compound & theory & remark & result \\
\hline
junction between Y$_{0.5}$La$_{0.5}$GaO$_{3}$ and NaNbO$_{3}$, (001) orientation, at the in-plane lattice constant of NaNbO$_{3}$ & a dielectric-dependent hybrid with spin–orbit coupling & this method failed a lab check: barrier for electrons & ΔE$_{c}$ (second layer relative to the first layer) -2.499 eV \\
Pd$_{3}$Sn/AlAs(110) contact & r2SCAN meta-GGA & - & interface energy per unit area 0.56 J m-2 \\
NbB$_{2}$/4H-SiC(0001) contact & r²SCAN with HSE06 band edges & this method failed its lab check & n-type barrier height 0.30 eV; p-type barrier height 2.84 eV \\
Sc$_{3}$RuC$_{4}$/SiGe(100) contact & r2SCAN meta-GGA & - & interface energy per unit area 0.12 J m-2 \\